compound; space group; system; functional; remark; result
tetragonal Zr2TiZn; P4_2/mmc; constrained to the Zr2TiAu lattice; r²SCAN+SOC; -; mean density of states in a window of roughly ±0.2 eV centred on EF 0.976 states/eV per atom
tetragonal NbCuRhAl; P4mm; -; OFR2; -; "mean density of states in a window of roughly ±0.2 eV centred on EF 0.624 states/eV per atom; mean Fermi velocity ⟨vF⟩ 3.961 10⁵ m/s"
cubic WRu2Cu; Fm-3m; -; HSE06; -; "mean density of states in a window of roughly ±0.2 eV centred on EF 0.751 states/eV per atom; mean Fermi velocity ⟨vF⟩ 3.964 10⁵ m/s"
trigonal SrLaAu2P2; P-3m1; -1.2% [11-20] uniaxial strain; HSE12s; -; "mean density of states in a window of roughly ±0.2 eV centred on EF 0.310 states/eV per atom; energy difference ΔE with respect to the unstrained lattice 1.525 meV atom⁻¹; uniaxial tensile stress (negative in compression) -1.727 GPa"
tetragonal PtAgCu; I4mm; -; AM05; -; "mean density of states in a window of roughly ±0.2 eV centred on EF 0.388 states/eV per atom; direction-averaged Drude plasma frequency 7.057 eV; unscreened plasma energy in the basal plane 7.436 eV; intraband plasma energy for polarisation parallel to the c axis 6.230 eV; (ρλ)_avg over directions 8.486 10⁻¹⁶ Ω m²; basal-plane ρλ 7.443 10⁻¹⁶ Ω m²"
tetragonal CaPtCN; P4/nmm; -; SCAN; -; mean density of states in a window of roughly ±0.2 eV centred on EF 0.181 states/eV per atom
monoclinic TiCr5; C2/m; -; r²SCAN+rVV10; -; mean density of states in a window of roughly ±0.2 eV centred on EF 0.622 states/eV per atom
Ni3In; Pm-3m; +2% uniaxial strain along [110], other dimensions held; r²SCAN+rVV10; -; "mean density of states in a window of roughly ±0.2 eV centred on EF 0.692 states/eV per atom; mean Fermi velocity ⟨vF⟩ 2.935 10⁵ m/s; spin polarization P close to the Fermi level -63.72 %; maximum site-projected spin moment 0.364 μB; energy difference ΔE with respect to the unstrained lattice 4.577 meV atom⁻¹; uniaxial tensile stress (negative in compression) 5.641 GPa"
rhombohedral MoGeO2; R-3m; -1% [11-20] uniaxial strain; WC; doubtful; mean density of states in a window of roughly ±0.2 eV centred on EF 0.336 states/eV per atom
ScPdAg; Cmcm; +4.5% shear strain between [010] and [100]; r2SCAN; -; "mean density of states in a window of roughly ±0.2 eV centred on EF 0.458 states/eV per atom; energy difference ΔE with respect to the unstrained lattice 6.251 meV atom⁻¹; stress in shear 2.578 GPa"
monoclinic ordered Pt3Si0.5Ge1.5; C2/m; -0.8% [100] uniaxial strain; HSE06; -; "mean density of states in a window of roughly ±0.2 eV centred on EF 0.296 states/eV per atom; energy difference ΔE with respect to the unstrained lattice 0.394 meV atom⁻¹; uniaxial tensile stress (negative in compression) -1.079 GPa"
tetragonal HgSn4Se5; I4/m; -; LDA; -; mean density of states in a window of roughly ±0.2 eV centred on EF 0.291 states/eV per atom
Au3Zn2Al; Cmmm; at 7.5 GPa; LDA; -; mean density of states in a window of roughly ±0.2 eV centred on EF 0.211 states/eV per atom
tetragonal TiNb3; P4/mmm; -; LDA; -; "mean density of states in a window of roughly ±0.2 eV centred on EF 1.582 states/eV per atom; mean Fermi velocity ⟨vF⟩ 4.182 10⁵ m/s"
AgInSn; I4mm; -; r2SCAN; doubtful; "mean density of states in a window of roughly ±0.2 eV centred on EF 0.473 states/eV per atom; mean Fermi velocity ⟨vF⟩ 10.23 10⁵ m/s"
cubic Cr3Si; Pm-3n; -3.6% biaxial strain parallel to (001); LDA; -; mean density of states in a window of roughly ±0.2 eV centred on EF 0.628 states/eV per atom
cubic Si4C3Ge; P-43m; +3% biaxial strain parallel to (001); r²SCAN+D3(BJ); doubtful: the k-mesh, or the interpolation on it, may be too coarse; mean density of states in a window of roughly ±0.2 eV centred on EF 0.102 states/eV per atom
hexagonal TaS; P6_3/mmc; -; LDA; -; "mean density of states in a window of roughly ±0.2 eV centred on EF 0.590 states/eV per atom; mean Fermi velocity ⟨vF⟩ 6.250 10⁵ m/s"
Au2Cu3; I4/mmm; at 12 GPa; PBEsol; -; mean density of states in a window of roughly ±0.2 eV centred on EF 0.279 states/eV per atom
AlBiSe; P21/m; -2.4% uniaxial strain along [010]; rVV10; -; "mean density of states in a window of roughly ±0.2 eV centred on EF 0.120 states/eV per atom; energy difference ΔE with respect to the unstrained lattice 3.213 meV atom⁻¹; uniaxial tensile stress (negative in compression) -1.036 GPa"
tetragonal TaVNbRu; P4mm; -; PBEsol; -; "mean density of states in a window of roughly ±0.2 eV centred on EF 0.670 states/eV per atom; mean Fermi velocity ⟨vF⟩ 4.058 10⁵ m/s; G_Hill 84.56 GPa; Hill-averaged Young's modulus 225.9 GPa; c11 347.2 GPa; c12 186.1 GPa"
orthorhombic ZrGa2; Cmcm; -; PBEsol; -; mean density of states in a window of roughly ±0.2 eV centred on EF 0.601 states/eV per atom
B20 NiSi; P213; -; LDA (VWN); -; mean density of states in a window of roughly ±0.2 eV centred on EF 0.331 states/eV per atom
trigonal CaScAu2Ga2; P-3m1; at 8 GPa; r2SCAN; -; mean density of states in a window of roughly ±0.2 eV centred on EF 0.354 states/eV per atom
MgZr2Rh3; P4/mmm; -; OFR2; -; mean density of states in a window of roughly ±0.2 eV centred on EF 0.581 states/eV per atom
tetragonal CdSb2; I4_122; +1.5% biaxial strain parallel to (110); PBEsol; -; "mean density of states in a window of roughly ±0.2 eV centred on EF 0.147 states/eV per atom; energy difference ΔE with respect to the unstrained lattice 3.318 meV atom⁻¹; direction-averaged in-plane stress σip (positive for tension) 1.100 GPa"
tetragonal TiIr2Cu; I4/mmm; -; revTPSS; -; "mean density of states in a window of roughly ±0.2 eV centred on EF 0.855 states/eV per atom; mean Fermi velocity ⟨vF⟩ 3.682 10⁵ m/s"
cubic TaNiSi; F-43m; -1% biaxial strain parallel to (001); HISS; -; "mean density of states in a window of roughly ±0.2 eV centred on EF 0.444 states/eV per atom; mean Fermi velocity ⟨vF⟩ 5.702 10⁵ m/s; energy difference ΔE with respect to the unstrained lattice 2.573 meV atom⁻¹; direction-averaged in-plane stress σip (positive for tension) -3.113 GPa"
monoclinic HfSnS4; C2/m; -; rVV10; doubtful; mean density of states in a window of roughly ±0.2 eV centred on EF 0.111 states/eV per atom
orthorhombic Mo4Ir3Pt; Fmm2; -; HSE06; -; mean density of states in a window of roughly ±0.2 eV centred on EF 0.474 states/eV per atom
trigonal Hf3S3Se2Te; P3m1; -; rev-vdW-DF2; -; mean density of states in a window of roughly ±0.2 eV centred on EF 0.195 states/eV per atom
rhombohedral Ga4BP4Sb; R3m; at 9 GPa; HSE12s; -; mean density of states in a window of roughly ±0.2 eV centred on EF 0.090 states/eV per atom